crystal & method & valence offset (film less substrate) [eV] & conduction offset (film less substrate) [eV] \\
\hline
InI(111)/Cu$_2$GeSe$_3$(010) heterostructure & r²SCAN+rVV10 with HSE06 band edges & 0.115 & 1.05 \\
HfSiO$_4$(101)/BeTe(110) heterostructure & r²SCAN+rVV10 with HSE06 band edges & -2.74 & 2.17 \\
Rb$_2$O(110)/SiO$_2$(001) (P4$_1$2$_1$2) heterostructure, lattice match 4 & r²SCAN+rVV10 with HSE06 band edges & 4.90 & 0.0908 \\
SrP(10-10)/MoSe$_2$(0001) heterostructure & r²SCAN+rVV10 with HSE06 band edges & 0.520 & 0.255 \\